Simulation summary

crystal, symmetry, functional, enthalpy of formation [eV atom⁻¹]
sodium thulium bismuth sulfide Na3Tm2BiS6, C2/m, r2SCAN, -1.73